Computed values

PBEsol run on asymmetric 53° grain boundary (-3 -15 1)/(-1 -15 3) in C49 ZrSi2 (remark: not checked against measurements; a lower structure may exist) finished: EGB = 1.34 J m-2
transition-state theory on r²SCAN+rVV10 run on amorphous SiO2 with 4.1 OH per nm², reaction CH3O3S* + H2 → MeSO3H + H* at a full inhibitor layer of methanesulfonic acid (bound by MeSO3H + OH* → CH3SO3* + H2O; 3.4 per nm²), 1.45 nm² cell, gas at 10 Pa (remark: this method missed its lab check on layers' densities and losses; one patch of a glass that a learned potential made; the slab has a lower form) finished: Arrhenius activation energy of the surface reaction starting from the adsorbed state at 250 °C = 1.75 eV, lg(A/s⁻¹) for the forward reaction of the adsorbed reactant, T = 250 °C = 9.9, log10 of the first-order rate constant for reaction of the adsorbed species, in s⁻¹, at 250 °C = -6.9, log10 of the backward rate constant (s⁻¹) at 250 °C = 2.3, Ea for desorption of the gaseous product (Arrhenius, 250 °C) = 0.64 eV, log10 A (s⁻¹) for desorption of the gaseous product at 250 °C = 16.8
r²SCAN on r²SCAN+rVV10 geometries run on pristine NiSi(010) in the Pnma setting with b as the smallest lattice parameter, reacted AlHMe2 (split into CH4Al (on Ni and Si) and CH3 (on Si)), surface coverage 0.89 nm⁻² (remark: the thin slab distorts; the surface is metastable, as it has a lower form; other products may be lower) finished: electron work function (EWF) with adsorbate = 4.71 eV
r²SCAN+rVV10//rev-vdW-DF2 run on elementary step CH3CH2CH2* + * → CH3CHCH2* + H* on NiSi2(111) with Si termination (remark: the same calculation in rev-vdW-DF2 missed its lab check) finished: Ea from the adsorbed reactant = 1.64 eV
harmonic transition-state theory on r²SCAN+rVV10//rev-vdW-DF2 run on SiH4(ads) → SiH3(ads) + H(ads) on Mo(110) at a N(CH3)2 precoverage of 4.5 nm⁻², slab area 1.12 × 10⁻¹⁴ cm² per cell (remark: the same calculation in rev-vdW-DF2 missed its lab check on clean surfaces' barriers; the layer rearranges into a higher form than its reference, and a lower one may exist) finished: log10 of the reverse rate constant in s⁻¹ at 300 °C, per site at unit coverages = 0.6, log10 of the probability of reaction per impinging gas molecule at 300 °C, provided the layer does not block it = 0.0
RPBE-D3//r²SCAN+rVV10 run on PCl3 adsorbed on hydroxylated m-ZrO2(-111), 4.5 bridging OH nm⁻², coverage 0.75 per nm², reacted: split into PCl (on O) and 2 × Cl (on Zr), 2 P-Cl bonds opened (remark: not checked against measurements; other products may be lower) finished: E_ads for reactive adsorption from the gas phase (negative if exothermic) = -1.47 eV
scalar-relativistic ωB97M-V run on pair of neutral O and Os atoms in vacuum, lowest state found, referenced to the free atoms (remark: not checked against measurements; lacks spin-orbit coupling, which matters here) finished: interaction potential at an internuclear distance of 0.8 Å = 146.0 eV, interaction potential at an internuclear distance of 0.9 Å = 80.39 eV, interaction potential at an internuclear distance of 1 Å = 43.14 eV, interaction potential at an internuclear distance of 1.1 Å = 21.36 eV, interaction potential at an internuclear distance of 1.2 Å = 8.548 eV, interaction potential at an internuclear distance of 1.3 Å = 1.251 eV
PBEsol run on Si(001)-2×1 surface without adsorbates, band of the skeletal bend at C bonded to four Si (mixed with the C-Si stretch of SiH3 bonded to C; one mode per cell) at the reacting site after the step SiH4(g) → SiH3* + H* (at the two atoms of one dimer (bare Si and bare C)), computational cell 2.4 nm² in area (remark: the product may have lower forms) finished: harmonic vibrational wavenumber ν̃ = 723 cm^-1
r²SCAN ΔSCF on r²SCAN+rVV10 geometries run on O-precovered Ru(0001) (0.25 ML, hcp sites, 2×2), surface Ru atom (bonded to H, O and 9 Ru, and to B of the adsorbate; 1.0 Å below the adsorbate-free surface's top heavy atom) beside intact adsorbed BH3, surface coverage 0.99 nm⁻² (remark: its lab check passed, but had no case like this; at best metastable, as a reacted form is lower) finished: EB(Ru 3d5/2) (EF = 0, calibrated to one experimental line) = 280.26 eV, Ru 3d5/2 chemical shift referenced to the substrate's own Ru 3d5/2 line = 0.27 eV, initial-state contribution to the Ru 3d5/2 core-level shift relative to the substrate peak = 0.21 eV, final-state contribution to the Ru 3d5/2 core-level shift relative to the substrate peak = 0.06 eV
ωB97M-V//ωB97X-D3(BJ) run on the gas-phase dissociation SeCl4⁺ (in loosely held pieces) → SeCl3⁺ + Cl (remark: not checked against measurements) finished: ΔE_diss(0 K) = 0.23 eV
HSE06 run on polar Pca21 HfO2 containing 6.25 Al atoms per 100 cation sites and 1.56 compensating vacancies per 100 O sites (dopants successively filling adjacent cation sheets normal to [001]), fully relaxed Hf30Al2O63 supercell, single-domain, x_1 along the long axis and x_3 along P, with P referenced to fluorite (remark: not checked against measurements) finished: second-order elastic constant C11 = 305 GPa, second-order elastic constant C22 = 401 GPa, second-order elastic constant C33 = 397 GPa, second-order elastic constant C23 = 126 GPa, second-order elastic constant C13 = 78 GPa, second-order elastic constant C12 = 118 GPa
ωB97M-V/SMD//B3LYP-D4 run on first intermediate on the reaction path for Si–Ge cleavage by HF2⁻(aq) in SiGe modeled as the SiH2(GeH3)-GeH3 cluster, 3 further explicit waters, etchant at 1 mol/L, associative path; at this point: adduct finished: Wiberg index of the scissile Si–Ge bond to the leaving group = 0.82, IAO partial charge of the central Si = 0.53 e, leaving Ge atom charge (IAO) = 0.05 e, WBI(Si–F, new bond) = 0.24